aqueous [Hf(HO2)2(OH)2(H2O)2] (distorted pentagonal bipyramidal, singlet, ligand bound by 2 O and 1 OH, protonated at O and coordinated O; ligand, in any protonation state: peroxide) was studied in B3LYP-D4/C-PCM with no outer waters, where its shortest Hf–O(ligand) bond length equals 2.097 Å, its longest bond length from Hf to the ligand's O equals 2.110 Å, its bond length from Hf to the ligand's OH equals 2.305 Å, its shortest Hf–OH bond length equals 2.022 Å, its longest Hf–OH bond length equals 2.035 Å and its shortest Hf–O$_{w}$ bond distance equals 2.323 Å.